Formula; Symmetry; Case; Functional; Remark; Result
monoclinic RbTaO3; C2/m; V on Ta's site, site 4i at 0.26 0 0.7; r2SCAN with HSE06 band edges; further charges may be stable; "transition level above valence band (+3/+1) 0.91 eV; transition level below conduction band (+3/+1) 4.22 eV; transition level above valence band (+1/0) 1.01 eV; transition level below conduction band (+1/0) 4.12 eV; transition level above valence band (0/-1) 3.10 eV; transition level below conduction band (0/-1) 2.03 eV"
dipotassium sodium citrate (C6H5K2NaO7); P-1, No. 2; N_O, site 2i at 0.41 0.09 0.2; HSE06 hybrid DFT; -; "transition level above valence band (+1/0) 2.41 eV; transition level below conduction band (+1/0) 3.83 eV; transition level above valence band (0/-1) 3.64 eV; transition level below conduction band (0/-1) 2.60 eV"
SrAgP; P63/mmc; P vacancy; r2SCAN with HSE06 band edges; -; "transition level above valence band (+1/0) 0.60 eV; transition level below conduction band (+1/0) 0.29 eV"
sapphire (aluminum(III) oxide); -; Cl_O-C_Al associate; PBE0; "C_Al–Cl_O(-2) can rearrange into a lower defect; C_Al–Cl_O(-2) has rearranged away from the named sites; C_Al–Cl_O(-3) has rearranged away from the named sites; C_Al–Cl_O can rearrange into a lower defect"; transition level above valence band (-2/-3) 6.76 eV